Calculated properties

PBE+D4 predicts that the zinc-blende gallium phosphide(110) surface (F$\bar{4}$3m, cubic) (film 5.8 angstroms in thickness) (remark: doubtful: it includes the strain energy of another functional's geometry) has a surface energy of 1.1 J/m². In the lab, the (110) surface of GaP (F-43m) shows a surface energy of 1.9 J/m² (zinc-blende, (110) face).
DFT (PBE) predicts that the (110) surface of KBiS2 (P4/mmm) (8.9 Å film) (remark: doubtful: it includes the strain energy of another functional's geometry) has a surface energy of 0.1 J/m².
DFT (PBEsol) gives the (100) surface plane of magnesium zinc mercury telluride MgZnHgTe$_3$ (Imm2, orthorhombic) (film 6.7 angstroms in thickness) a surface energy of 0.3 J/m².
PET-OMat-S (machine-learned potential) predicts that the (110) surface plane of Fe$_2$CoNi intermetallic (Pmmm, orthorhombic) (film 8.2 angstroms in thickness) has a surface energy of 2.1 J/m².
WC gives the (001) surface of galena (PbS) (Fm-3m) (8.9 Å film) (remark: doubtful: it includes the strain energy of another functional's geometry) a surface energy of 0.4 J/m².
PET-OMat-S (machine-learned potential) predicts that the (100) surface plane of yttrium rhodium silicide YRh$_2$Si$_2$ (I4/mmm, tetragonal) (film 6.0 angstroms in thickness) has a surface energy of 1.8 J/m².
Tersoff (force field) predicts that the CSi$_2$(10$\bar{1}$0) surface (P$\bar{3}$m1, trigonal) (film 8.3 angstroms in thickness) has a surface energy of 1.6 J/m².
PET-OMat-S (machine-learned potential) gives the (010) surface plane of yttrium cobalt carbide YCoC$_2$ (Amm2, orthorhombic) (film 9.0 angstroms in thickness) a surface energy of 2.3 J/m².
RPBE gives the (11-20) surface of HfAl (P-6m2) (10.7 Å film) (remark: doubtful: it includes the strain energy of another functional's geometry) a surface energy of 1.3 J/m².
DFT (LDA) gives the (001) surface plane of titanium molybdenum silicide Ti$_2$MoSi$_6$ (C222, orthorhombic) (film 6.5 angstroms in thickness) (remark: doubtful: it includes the strain energy of another functional's geometry) a surface energy of 2.3 J/m².
PET-MAD-S 1.6 (machine-learned potential) predicts that the (11-20) surface of WMo2N3 (P-6m2) (7.1 Å film) has a surface energy of 2.2 J/m².
PET-OMat-S (machine-learned potential) predicts that the (010) surface of TlAlPAs (Pm) (10.4 Å film) has a surface energy of 0.4 J/m².
DFT (r2SCAN) gives the (100) surface plane of cobalt nickel silicide CoNi$_2$Si$_6$ (Immm, orthorhombic) (film 3.8 angstroms in thickness) (remark: doubtful: it includes the strain energy of another functional's geometry) a surface energy of 1.6 J/m².
PBE+D3(BJ) predicts that the (10$\bar{1}$0) surface plane of magnesium zinc oxide Mg$_2$ZnO$_3$ (P$\bar{3}$m1, trigonal) (film 10.4 angstroms in thickness) (remark: doubtful: it includes the strain energy of another functional's geometry) has a surface energy of 3.1 J/m².
DFT (PBEsol) predicts that the (001) surface plane of lead fluoride (PbF$_2$) (P2$_1$2$_1$2$_1$, orthorhombic) (film 4.0 angstroms in thickness) has a surface energy of 0.2 J/m².
r²SCAN+rVV10 predicts that the (100) surface plane of titanium molybdenum silicide TiMoSi$_2$ (Pmn2$_1$, orthorhombic) (film 7.9 angstroms in thickness) (remark: doubtful: it includes the strain energy of another functional's geometry) has a surface energy of 2.3 J/m².
PET-OMat-S (machine-learned potential) gives the (010) surface plane of tantalum niobium carbide Ta$_2$NbC$_3$ (Immm, orthorhombic) (film 6.7 angstroms in thickness) a surface energy of 1.2 J/m².
DFT (PBEsol) predicts that the (110) surface plane of MnFe$_2$Ni$_3$ intermetallic (Pmmm, orthorhombic) (film 4.0 angstroms in thickness) has a surface energy of 2.4 J/m².
SevenNet-0 (machine-learned potential) gives the (100) surface of PtNiAl2 (Pmn21) (6.2 Å film) a surface energy of 1.4 J/m².
DFT (r2SCAN) predicts that the (010) surface of Cu2NiSn (P21/m) (4.3 Å film) (remark: doubtful: it includes the strain energy of another functional's geometry) has a surface energy of 1.1 J/m².
DFT (r2SCAN) predicts that the (111) surface of NaTl-type LiZn (Fd-3m) (7.0 Å film) (remark: doubtful: it includes the strain energy of another functional's geometry) has a surface energy of 0.8 J/m².
PET-OMat-S (machine-learned potential) predicts that the (11$\bar{2}$0) surface plane of sodium manganese nitride Na$_2$MnN$_2$ (P$\bar{3}$m1, trigonal) (film 8.9 angstroms in thickness) has a surface energy of -0.2 J/m².
DFT (r2SCAN) predicts that the (110) surface of ScGaAl2P4 (P4/mmm) (5.2 Å film) has a surface energy of 0.5 J/m².
PET-OMAD-S (machine-learned potential) predicts that the TlSe-type thallium indium disulfide(100) surface (film 3.9 angstroms in thickness) has a surface energy of 0.2 J/m².
MACE-MPA-0 (machine-learned potential) gives the CsCl-type rhodium aluminide(110) surface (film 8.5 angstroms in thickness) a surface energy of 1.9 J/m².
DFT (PBEsol) predicts that the (100) surface plane of NbW intermetallic (Cmmm, orthorhombic) (film 9.6 angstroms in thickness) has a surface energy of 3.7 J/m².
DFT (PBE) gives the Ti$_2$N$_2$O(110) surface (Cmc2$_1$, orthorhombic) (film 20.5 angstroms in thickness) (remark: doubtful: it includes the strain energy of another functional's geometry) a surface energy of 1.1 J/m².
DFT (LDA) predicts that the beta1-NiZn(110) surface (film 11.5 angstroms in thickness) has a surface energy of 2.1 J/m².
PET-OMat-S (machine-learned potential) gives the (001) surface of Ni3Sn4 (C2/m) (10.2 Å film) a surface energy of 0.8 J/m².
SevenNet-0 (machine-learned potential) gives the ordered Cd$_{0.25}$Zn$_{0.75}$O(010) surface (Cm, monoclinic) (film 5.0 angstroms in thickness) a surface energy of 0.7 J/m².
PET-OMat-S (machine-learned potential) gives the ordered PdGe$_{0.5}$Si$_{0.5}$(010) surface (P2$_1$/m, monoclinic) (film 5.2 angstroms in thickness) a surface energy of 1.0 J/m².
PW91 gives the (100) surface plane of TaW intermetallic (Cmmm, orthorhombic) (film 6.4 angstroms in thickness) (remark: doubtful: it includes the strain energy of another functional's geometry) a surface energy of 3.5 J/m².